Computed values

orthorhombic Ni4GeSi3 [Amm2, #38], -0.75% isotropic strain within the (001) plane by LDA -> density of states within about 0.2 eV of the Fermi level 0.276 states/eV per atom, energy relative to the unstrained cell 1.272 meV/atom, mean in-plane stress, positive in tension -2.510 GPa
trigonal RbAgGeF6 [P3m1, #156], under uniaxial strain of +1.6% in the [0001] direction by LDA -> computed band gap 2.7 eV
tetragonal La2Pd3IrSi4 [P4mm, #99], at the lattice parameters of La2Pd3IrGe4 by GGA-PBE -> density of states within about 0.2 eV of the Fermi level 0.579 states/eV per atom
SrAl2HfO6 [Imm2] by r²SCAN -> hole mass (harmonic mean over directions) 1.259 m_e